Calculations on gaseous AlEt2Cl (name: chlorodiethylaluminium) with binary-encounter-Bethe (BEB) theory on Hartree-Fock orbitals with an ωB97M-V threshold (remark: not checked against measurements) yield a 70 eV total electron ionisation (EI) cross-section of 17.2 Å², a 100 eV total electron ionisation (EI) cross-section of 16.5 Å², a 200 eV total electron ionisation (EI) cross-section of 12.8 Å², a 500 eV total electron ionisation (EI) cross-section of 7.36 Å² and a 1000 eV total electron ionisation (EI) cross-section of 4.42 Å².
Calculations on gaseous GeH(NMe2) (name: (dimethylamido)hydridogermanium) with binary-encounter-Bethe (BEB) theory on Hartree-Fock orbitals with an ωB97M-V threshold (remark: not checked against measurements) yield a 70 eV total electron ionisation (EI) cross-section of 11.8 Å², a 100 eV total electron ionisation (EI) cross-section of 11.2 Å², a 200 eV total electron ionisation (EI) cross-section of 8.67 Å², a 500 eV total electron ionisation (EI) cross-section of 4.98 Å² and a 1000 eV total electron ionisation (EI) cross-section of 2.99 Å².